compound & symmetry & system & measured & method & remark & result \\
\hline
AlGaN$_{2}$ & No. 8 & - & - & DFT-PBE & - & energy of formation -0.93 eV per atom \\
GaIn$_{2}$N$_{3}$ & No. 36 & (100) surface, thickness t = 15.6 Å & - & DFT-PBE & - & surface energy 1.38 J/m² \\
Ti$_{2}$ZrHf$_{2}$N$_{5}$ & No. 44 & - & - & vdW-DF-C09 & doubtful: it includes the strain energy of another functional's geometry & energy of formation -2.21 eV per atom \\
WTaSe$_{2}$Te$_{2}$ & No. 156 & Bi$_\text{Se}$ center (next to 3 Ta), +2% biaxial strain in the (0001) plane, 1/8 doping & - & r2SCAN+rVV10 & - & density of states within about 0.4 eV of the Fermi level 0.371 states/eV per atom \\
L10-ordered GaMn & - & (110) surface, thickness t = 11.3 Å & - & DFT-PBEsol & - & work function 4.61 eV \\
barium metal (Ba) & No. 229 & La$_\text{Ba}$ center, 1-in-32 replacement & - & DFT-r2SCAN & - & density of states within about 0.4 eV of the Fermi level 1.305 states/eV per atom \\
Ga$_{3}$AlPAs$_{2}$Sb & No. 8 & - & - & GFN1-xTB (tight binding) & - & volume 24.1 Å³ per atom \\
RuHfPb$_{2}$O$_{6}$ & No. 123 & - & - & MACE-MPA-0 (machine-learned potential) & - & bulk modulus 174 GPa \\
CrB-type calcium monosilicide & - & - & - & WC & doubtful & mean Fermi velocity 3.535 10⁵ m/s \\
GeSi$_{5}$N$_{8}$ & No. 6 & neutral V$_\text{N}$ center (site 8 of 8), 28 atoms/cell & - & DFT-PBEsol & doubtful: the k-mesh, or the interpolation on it, may be too coarse & net spin moment of the cell 0.458 μB \\
NiCo & No. 166 & - & - & DFT-PBEsol & - & volume 10.4 Å³ per atom \\
HZO (HfZrO$_{4}$) & No. 59 & (010) surface, thickness t = 7.2 Å & - & DFT-r2SCAN & - & calculated band gap 4.06 eV \\
delafossite CuLaO$_{2}$ & - & (10$\bar{1}$0) surface, thickness t = 6.7 Å & - & WC & - & ionization potential 4.00 eV \\
Zn$_{3}$Mg$_{2}$O$_{5}$ & No. 8 & Al$_\text{Zn}$ center (site 2 of 3), 11.1% Al doping & Zn0.6Mg0.4O (alloy, wurtzite, P63mc): optical gap 4.35 eV (film, 298 K, approximate, excitonic absorption edge, barrier layers, optical transmittance) & DFT-PBE & - & calculated widest gap near the Fermi level 1.680 eV; calculated gap between filled and empty levels 0.000 eV \\
Zn$_{6}$Sr$_{3}$SbAs$_{5}$ & No. 157 & - & - & PW91 & - & energy of mixing from SrZn2Sb2 and SrZn2As2 in the P-3m1 structure 8.557 meV/atom \\
V$_{2}$Nb$_{3}$TaC$_{6}$ & No. 12 & (100) surface, thickness t = 4.6 Å & - & DFT-PBEsol & - & work function 4.27 eV \\
chalcopyrite cadmium germanium phosphide & - & Mg$_\text{Cd}$ center, 1-in-8 replacement & undoped CdGeP2 (I-42d): band gap 1.8 eV & HSE06@PBE & - & calculated widest gap near the Fermi level 1.685 eV; calculated gap between filled and empty levels 1.685 eV \\
Zr$_{2}$N & No. 136 & neutral V$_\text{Zr}$ center, 24 atoms/cell & - & TPSS & doubtful: the average over energy may be far from the value at the Fermi level itself, and can even change the other way & density of states within about 0.4 eV of the Fermi level 0.608 states/eV per atom \\
ScYAlN3 & P3m1 & (11-20) surface, 6.3 Å film & - & MACE-MPA-0 (machine-learned potential) & - & surface energy 1.56 J/m² \\
chalcopyrite copper indium sulfide & No. 122 & (110) surface, thickness t = 3.9 Å & CuInS2 (I-42d): ionisation energy 5.05 eV & DFT-PBE & - & ionization potential 5.39 eV \\
Co$_{2}$LaGe$_{2}$ & No. 139 & (100) surface, thickness t = 6.0 Å & - & DFT-PBEsol & - & work function 3.86 eV \\
copper thiophosphate (Cu$_{3}$PS$_{4}$) & No. 31 & neutral H$_\text{i}$ center, 32 atoms/cell & - & r2SCAN+rVV10 & doubtful: the moment doesn't fit the electron count, so bands are partly filled on this k-mesh & net spin moment of the cell 0.852 μB; largest spin moment on one atom 0.135 μB \\
bismuth (Bi) & - & (11$\bar{2}$0) surface slab, thickness t ≈ 12 Å & - & DFT-PBE & - & work function 4.23 eV \\
CuAu$_{2}$Pt$_{3}$ & No. 12 & (100) surface, thickness t = 4.2 Å & - & DFT-PBEsol & - & surface energy 1.96 J/m² \\